According to PBEsol+D3(BJ), an ordered Hg0.2Zn0.8S(11-20) slab [#160] (7.7 Å film) has an electron affinity of 3.87 eV.
According to DFT (r2SCAN), V substituting for Mn in CrMnSb2 [Pnnm] (1 in 8) has a lattice constant a of 6.042 Å, a lattice constant b of 7.010 Å, a lattice constant c of 4.060 Å, a mean distance from the doped site to its 8 nearest neighbours of 2.838 Å and a change in volume per atom of 0.001 %.
At the PBE+D3(BJ) level, a sulfur dopant on a bromine site in CdI2-type MgBr2 (under -0.5% of biaxial strain in the (0001) plane, 1 in 18) shows a substitution energy of 2.50 eV.
At the HSE06@PBE level, a GeSiN2O(010) slab [#9] (8.4 Å film) shows an ionization potential of 7.46 eV.
At the PBE+D3(BJ) level, InGaSe2 [Cm] shows a mean spacing of the layers of 8.141 Å.
According to DFT (r2SCAN), AlB2-type YB2 [P6/mmm] (under -1% of biaxial strain in the (0001) plane) has a density of states within about 0.4 eV of the Fermi level of 0.299 states/eV per atom.
Experimentally, undoped SrTiO3 (perovskite, Pm-3m) has a band gap of 3.3 eV. According to HSEsol, a vanadium dopant on a titanium site in cubic SrTiO3 (25% V) has a calculated widest gap near the Fermi level of 1.988 eV, a calculated gap between filled and empty levels of 0.000 eV, a net spin moment of the cell of 1 μB and a largest spin moment on one atom of 0.856 μB.
According to PBE+D3(BJ), BiSbTe3 [Cm] has a volume of 32.5 Å³ per atom.